{"formula": "MgBeI4", "sg": "I222", "xc": "HSE06", "computed bandgap [eV]": 5.0}
{"formula": "Ba11Bi4Te5 (110) surface", "sg": "Cc", "xc": "r2SCAN+rVV10", "remark": "may be polar", "E_surf [J m⁻²]": 0.6}
{"formula": "GdZn8In14AlSn8Sb32", "sg": "P-4", "xc": "r2SCAN+rVV10", "remark": "the magnetic order is undecided", "magnetic moment per atom [μB per atom]": 0.1}
{"formula": "Li11CuMo6O24", "sg": "P1", "xc": "HSE06", "cell volume per atom [Å3/atom]": 14}
{"formula": "BaAcS2 (10-14) surface", "sg": "R-3m", "xc": "r²SCAN", "E_surf [J m⁻²]": 0.5}
{"formula": "Sr21B6N20", "sg": "P2", "xc": "r²SCAN", "computed bandgap [eV]": 0.3}
{"formula": "Cu4NiIn3Te8", "sg": "P-4", "xc": "r²SCAN", "cell volume per atom [Å3/atom]": 29}
{"formula": "CsTi24Ta6Ga9C18O6", "sg": "P-62m", "xc": "r²SCAN", "elongation of the crystal's equilibrium form": 1, "Wulff shape flatness": 10.10, "dominant facet family's share of the equilibrium crystal shape (ECS) area [%]": 85, "weighted surface energy of the Wulff shape [J m⁻²]": 0.51}
{"formula": "Mn2GeTe", "sg": "Ima2", "xc": "r²SCAN", "E_f [eV per atom]": -0.1}
{"formula": "(NH4)3Ti4O6F7", "sg": "C2", "case": "(001) surface", "xc": "HSE06, as a correction to r2SCAN+rVV10", "ionization potential from the HSE06 hybrid functional [eV]": 9.09, "HSE06 electron affinity [eV]": 5.48}
{"formula": "Zr16Al4C13S7", "sg": "P3m1", "xc": "r²SCAN", "E_f [eV per atom]": -1.2}
{"formula": "ThHf2O6", "sg": "C2/m", "case": "(110) surface", "xc": "r²SCAN", "E_surf [J m⁻²]": 1.1}